First-principles data

Compound	System	Method	Remark	Fluorine-carbon distance in the transition-state geometry, for the bond that breaks [angstrom]	Lower bound on the magnitude of the transition-state imaginary frequency [cm-1]
bare TiN(111), ending in Ti	etch step CF4(g) → CF3 (on 3 Ti) + F (on 3 Ti) (CF4 breaking its C-F bond), 0.93 nm² cell	r2SCAN+rVV10	r2SCAN+rVV10's magnetism here may be an artefact	1.65	575